compound & symmetry & theory & remark & result \\
\hline
Mg2Cd2Zn2Se3S3 & P1 & GGA-PBEsol & - & ΔH_f -0.88 eV per atom \\
Fe3CoSn8 & P422 & HSEsol & doubtful: the cell isn't fully relaxed & mean density of states in a window of roughly ±0.4 eV centred on E_F 0.329 states/eV per atom; spin polarization ratio near the Fermi energy -5.33 %; maximum site-projected spin moment 3.109 Bohr magnetons \\